Calculated properties

* C7H8ClNOZn [P212121]: r2SCAN+rVV10 shifted to the HSE06 gap refractive index at 589 nm (along a) 1.69, refractive index at 589 nm (along b) 1.82, refractive index at 589 nm (along c) 1.70